the YCu$_{2}$/Si(111) interface was studied in DFT-r2SCAN, where its interfacial energy γ equals -0.08 J/m².
the Ag(111)/SnO monolayer contact was studied in r2SCAN+rVV10 with HSE06 band edges (remark: this method failed a lab check: a barrier's change between two contacts, against spectra), where its electron Schottky barrier equals 1.351 eV and its hole Schottky barrier equals 2.638 eV.